Computed values

crystal & system & method & remark & result \\
\hline
SiMe2(NMe2)2 adsorbed on dried amorphous SiO2, with strained, exposed Si and 1.4 free OH per nm² & coverage 0.69 per nm², intact & r2SCAN+rVV10 & one small patch, and a learned potential made the glass; the surface is metastable, as it has a lower form & net Bader charge of the adsorbate 0.09 e; adsorption-induced change in vacuum level, ΔE$_{vac}$ -1.31 eV \\
aluminum-terminated CsCl-type NiAl(111) with an atomically flat, uncontaminated surface & single primitive cell in the surface plane, no lateral supercell & r2SCAN meta-GGA & not checked against measurements & proportion of electrons scattered into another band on reflection 0.09 \\
CH$_2$C(CH$_2$)N surface species on a NiSi$_2$(111) slab with silicon termination & - & r2SCAN+rVV10//rev-vdW-DF2 & the same calculation in rev-vdW-DF2 missed its lab check & formation energy referenced to gas-phase CH$_4$, NH$_3$ and H$_2$ 3.15 eV \\
ligand dissociation step Al(CH$_3$CH(CH$_2$)CH$_3$)I2_ads → AlI$_2$_ads + CH$_3$CH(CH$_2$)CH$_3$_ads on the Al-terminated Al$_3$Ta(110) slab & - & harmonic transition-state theory on rev-vdW-DF2 & this method missed its lab check on barriers; no saddle was found on the path & log10 of the forward rate constant in s⁻¹ at 200 °C 8.8; log10 of the forward rate constant in s⁻¹ at 300 °C 9.7; log10 of the forward rate constant in s⁻¹ at 400 °C 10.4; base-10 logarithm of the per-site reverse rate constant in s⁻¹ at 300 °C and unit coverages 13.1; base-10 logarithm of the reactive sticking coefficient at 300 °C 0.0 \\
a-InGaZnO$_4$ obtained at a quenching rate of 3 K ps⁻¹ & In atom (neighbours O at 2.08, 2.11, 2.21, 2.22, 2.26 and 2.58 Å; nearest metal Ga at 3.06 Å; 4.84 Å from the defect) at an O vacancy (charge +1; the missing O was bonded to 1 In, 1 Ga and 1 Zn; nearest metals In at 1.8 Å, Ga at 2.2 Å, Zn at 2.2 Å, Zn at 2.8 Å and Ga at 3.0 Å) & r2SCAN meta-GGA & not checked against measurements; a learned potential made the glass; it may ionize in a larger cell; this method's Ga and In couplings were 30 to 70% too small in two measured radicals; the isotropic part lacks core polarization; this form is never the stable one in HSE06 & ¹¹⁵In hyperfine tensor average (A$_{xx}$ + A$_{yy}$ + A$_{zz}$)/3 92.3 MHz; ¹¹⁵In hyperfine coupling tensor principal component (smallest in magnitude) 91.5 MHz; ¹¹⁵In hyperfine coupling tensor principal component (intermediate in magnitude) 92.0 MHz; largest-magnitude principal value of the ¹¹⁵In hyperfine tensor 93.3 MHz \\
gaseous NbI4 & name: niobium tetraiodide & binary-encounter-Bethe (BEB) theory on Hartree-Fock orbitals with an ωB97M-V threshold & not checked against measurements; its ionization threshold is unsure; Hartree-Fock's electronic state may differ from DFT's & peak total electron-impact ionisation cross-section 24.1 Å²; electron energy E$_{max}$ at peak ionization cross section 56 eV \\
Si-I & Y$_{\mathrm{Si}}$ center, relaxed off-site Y configuration, -1 charge state & DFT (PBEsol) & from a small supercell, whose images affect the defect strongly; rough, as it relaxed to another structure than r2SCAN's; that move may be an artifact of one k-point; rough, as its distortion may be an artifact of one k-point & interatomic distance between Y and the 4th nearest of the silicon atoms neighboring it or its starting position 2.91 angstrom; Y–Si bond-stretching force constant (4th closest Si atom among the neighbours of Y and of its original site) 3.3 eV/Å²; interatomic distance between Y and the 5th nearest of the silicon atoms neighboring it or its starting position 2.95 angstrom; Y–Si bond-stretching force constant (5th closest Si atom among the neighbours of Y and of its original site) 2.6 eV/Å² \\
tetragonal PbTiO$_3$ with Fe replacing Ti at a head-to-tail 90° (101) domain wall & charge: -1, defect position (nonpolar parent cell): (0.5, 0.5, 0.5), domain-wall area per defect: 89 Å² & r2SCAN+rVV10 & not checked against measurements; the periodic cell distorts the wall's potential step; uncorrected for its images' field, which can attract the wall & trapping energy of the defect at the domain wall, positive if attractive 0.044 eV; absolute value of the defect energy difference between the two domains 0.001 eV \\
PF$_2$* dissociation to PF* + F* on the IrAl(110) surface exposing both Al and Ir & - & optB88-vdW//rev-vdW-DF2 & not checked against measurements; an adsorbate has partly split & reaction energy for separately adsorbed reactants and products -0.02 eV \\
SiCl$_4$ adsorbate on a hydroxylated monoclinic ZrO$_2$(001) surface with a bridging OH coverage of 7.5 per nm² & coverage 0.93 × 10¹⁴ cm⁻², molecular state & RPBE-D3//r2SCAN+rVV10 & not checked against measurements & binding energy to the surface (negative if bound) -1.04 eV \\
bare RuAl(110) & surface Ru atom (bonded to 6 Al and 4 Ru, and to F of the adsorbate; level with the adsorbate-free surface's top heavy atom) beside reacted HF (split into F (on Al and Ru) and H (on Ru)), coverage 1.00 per nm² & PBEsol ΔSCF on r2SCAN+rVV10 geometries & its lab check passed, but had no case like this; its calibration, in a metal, may not carry over; other products may be lower & Ru 3d5/2 binding energy (referenced to the Fermi level, calibrated to one measured line) 278.55 eV \\
N on O's site in a stack of monoclinic HfO$_2$(001) between Ti$_3$AlC(001) electrodes & in monoclinic HfO$_2$, 4.6 Å from the outermost electrode layer at interface 1, site with 3 Hf nearest neighbours, areal density 7.5×10¹³ cm⁻² & HSE06 hybrid DFT & one site in one model; run without spin; not checked against measurements & formation energy at the Fermi energy of the electrode, using N$_2$ and O$_2$ molecules as chemical potential references 2.58 eV \\